DFT results

formula & symmetry & case & method & result \\
\hline
Al₂CoPd₆ & Fmmm, no. 69 & +1% biaxial strain in the (001) plane & PET-OMat-S (machine-learned potential) & energy relative to the unstrained cell 1.777 meV/atom; mean in-plane stress, positive in tension 1.852 GPa \\
NbMoCu2Al4 & C2 & - & hybrid DFT (HSE06) & theoretical band gap 0.00 eV \\